{"formula": "Hf2AuAl3", "sg": "Fmmm", "xc": "r2SCAN", "unscreened plasma energy of free electrons [eV]": 2.67, "least unscreened plasma energy over polarisations [eV]": 2.19, "lowest plasmon [eV]": 15.34, "sunlight absorbed by an opaque piece [%]": 45, "daylight through a 10 nm film [%]": 22, "width of hyperbolic range [eV]": 0.00}
{"formula": "SrMnCuAs2", "sg": "I-4m2", "xc": "r2SCAN", "unscreened plasma energy of free electrons [eV]": 3.31, "least unscreened plasma energy over polarisations [eV]": 3.05, "lowest plasmon [eV]": 14.73, "sunlight absorbed by an opaque piece [%]": 62, "daylight through a 10 nm film [%]": 49, "width of hyperbolic range [eV]": 0.00}
{"formula": "Mo2FeCo3", "sg": "P63/mmc", "xc": "r2SCAN", "unscreened plasma energy of free electrons [eV]": 2.99, "lowest plasmon [eV]": 9.63, "sunlight absorbed by an opaque piece [%]": 36, "daylight through a 10 nm film [%]": 13, "width of hyperbolic range [eV]": 0.00, "mean interband ε2 from 800 to 2500 nm": 62}
{"formula": "Ca3Ag11", "sg": "Immm", "xc": "r2SCAN", "unscreened plasma energy of free electrons [eV]": 5.10, "least unscreened plasma energy over polarisations [eV]": 4.95, "lowest plasmon [eV]": 7.88, "plasmonic quality −ε1/ε2 at 633 nm": 2.0, "sunlight absorbed by an opaque piece [%]": 20, "daylight through a 10 nm film [%]": 45}
{"formula": "Y2Pd4GaGe3", "sg": "P-4m2", "xc": "r2SCAN", "unscreened plasma energy of free electrons [eV]": 4.87, "least unscreened plasma energy over polarisations [eV]": 3.95, "lowest plasmon [eV]": 14.76, "plasmonic quality −ε1/ε2 at 633 nm": 0.48, "sunlight absorbed by an opaque piece [%]": 38, "daylight through a 10 nm film [%]": 38}
{"formula": "Co2C", "sg": "Pnnm", "xc": "r2SCAN", "unscreened plasma energy of free electrons [eV]": 2.32, "least unscreened plasma energy over polarisations [eV]": 1.96, "lowest plasmon [eV]": 13.06, "sunlight absorbed by an opaque piece [%]": 45, "daylight through a 10 nm film [%]": 23, "width of hyperbolic range [eV]": 0.00}
{"formula": "Ti5VC3", "sg": "C2/m", "xc": "r2SCAN", "unscreened plasma energy of free electrons [eV]": 3.07, "least unscreened plasma energy over polarisations [eV]": 2.81, "lowest plasmon [eV]": 9.52, "sunlight absorbed by an opaque piece [%]": 50, "daylight through a 10 nm film [%]": 27, "width of hyperbolic range [eV]": 0.00}
{"formula": "Zr4SnTe5", "sg": "C2/m", "xc": "r²SCAN+rVV10", "unscreened plasma energy of free electrons [eV]": 2.93, "least unscreened plasma energy over polarisations [eV]": 1.78, "lowest plasmon [eV]": 16.79, "sunlight absorbed by an opaque piece [%]": 57, "daylight through a 10 nm film [%]": 37, "width of hyperbolic range [eV]": 0.00}